Simulation summary

rev-vdW-DF2 gives SiBr2Cl on Si-terminated NbSi2(10-12) (remark: some starts fell apart, so it may be short-lived) a shortest Si-Nb distance (adsorbate Si, surface Nb) of 2.58 angstrom, a shortest Br-Nb distance (adsorbate Br, surface Nb) of 2.97 angstrom, an internal Cl-Si bond length of the adsorbate of 2.10 angstrom and a longest Si-Br bond length in the adsorbate of 2.43 angstrom.